Simulation summary

Crystal & Symmetry & Case & Functional & Remark & Vacuum work function [eV] \\
\hline
CaRh2Ge2 & I4/mmm & (100) surface, 8.2 Å film & r2SCAN meta-GGA & - & 4.16 \\
tetragonal La2PdGa & P4/mmm, No. 123 & (110) face, 5.1-Å-thick slab & r2SCAN meta-GGA & - & 2.57 \\
tetragonal ordered Zr0.8Ti0.2Zn & P4/mmm, No. 123 & (101) face, 12.7-Å-thick slab & DFT (PBEsol) & - & 4.00 \\
Y4Ru2Ag & R-3m & (10-11) surface, 8.2 Å film & r2SCAN meta-GGA & - & 2.45 \\
monoclinic AlBiS2 & P2/c, No. 13 & (001) face, 11.8-Å-thick slab & WC & doubtful & 4.33 \\
tetragonal TiMnSb & P4/nmm, No. 129 & (001) face, 18.1-Å-thick slab & r2SCAN meta-GGA & - & 3.55 \\
tetragonal Zr5Ru4Ni & P4/mmm, No. 123 & (110) face, 9.1-Å-thick slab & DFT (PBEsol) & - & 4.19 \\
Sc6WSb2 & P-62m & (10-10) surface, 19.6 Å film & optB86b-vdW & - & 3.35 \\
TiV2Se6 & - & v_{V}[0] center in a sheet, 27-atom host supercell & HISS & doubtful: this k-mesh is coarse for a metal & 6.05 \\
orthorhombic Hf3RhCo2 & Cmmm, No. 65 & (100) face, 9.0-Å-thick slab & SG4 & - & 3.85 \\
tetragonal Rh4Cu & I4/m, No. 87 & (110) face, 8.4-Å-thick slab & HSE06 hybrid DFT & - & 4.59 \\
cubic Sc2CoGa & Fm-3m, No. 225 & (110) face, 6.8-Å-thick slab & DFT (PBEsol) & not the ground state & 3.80 \\
cubic TiPdNiAl & F-43m, No. 216 & (110) face, 12.8-Å-thick slab & vdW-DF-cx & - & 4.07 \\
LaCuIrGe2 & I-4m2 & (100) surface, 6.3 Å film & DFT (PBEsol) & - & 3.64 \\
Hf3S4Se2 & - & Y_{Hf} center in a sheet, 1 in every 12 substituted & HSE06 hybrid DFT & doubtful & 6.51 \\
hexagonal NbRuGe & P-6m2, No. 187 & (11-20) face, 4.2-Å-thick slab & r2SCAN+D3(BJ)+SOC & - & 4.54 \\
CaPd2InGa & - & film, in (100) orientation,, thickness ≈ 9 Å, indices referred to the ordered cell, Sn substituted for the outermost Ga & HSE06 hybrid DFT & - & 3.99 \\
Ta2NbAsP2 & Amm2 & (010) surface, 10.0 Å film & DFT (PBEsol) & - & 4.21 \\
tetragonal CaMg4Au2 & P42/mnm, No. 136 & (001) face, 6.7-Å-thick slab & DFT (PBEsol) & - & 3.58 \\
tetragonal Pd4Ag5 & I4/mmm, No. 139 & (001) face, 7.9-Å-thick slab & DFT-LDA & doubtful: the k-mesh, or the interpolation on it, may be too coarse & 5.05 \\
orthorhombic ScCuGa2 & Cmcm, No. 63 & (001) face, 9.5-Å-thick slab & r2SCAN+SOC & - & 4.36 \\
NbPdSi & Pnma & (010) surface, 5.6 Å film & r2SCAN+D3(BJ)-ATM & - & 4.47 \\
tetragonal HfPd2Au & P4/mmm, No. 123 & (110) face, 7.3-Å-thick slab & DFT (PBEsol) & - & 4.65 \\
trigonal potassium chromium disulfide (KCrS2) & P-3m1, No. 164 & (10-10) face, 6.2-Å-thick slab & DFT (PBEsol) & - & 3.92 \\
tetragonal Sc3TiIr4 & P4/mmm, No. 123 & (110) face, 4.4-Å-thick slab & BLYP & - & 3.25 \\
PtNiAl2 & - & film, in (110) orientation,, approximately 8 Å thick, with Ga on the outermost Al sites & HSEsol & - & 4.90 \\
Pt5Pd & P4/mmm & (110) surface, 7.8 Å film & r2SCAN meta-GGA & - & 5.54 \\
orthorhombic Ni5Ge & Cmmm, No. 65 & (010) face, 10.4-Å-thick slab & r2SCAN meta-GGA & doubtful & 4.90 \\
trigonal Ti2Ni3Cu & P-3m1, No. 164 & (11-20) face, 4.1-Å-thick slab & DFT-LDA & - & 4.43 \\
hexagonal Mg2NiSi & P63/mmc, No. 194 & (10-10) face, 7.1-Å-thick slab & HSE12s & doubtful & 3.54 \\
tetragonal Ta8Au & I4/mmm, No. 139 & (110) face, 6.8-Å-thick slab & DFT (PBEsol) & - & 4.81 \\
Sc2InS & R3m & (11-20) surface, 8.8 Å film & vdW-DF3-opt2 & - & 3.34 \\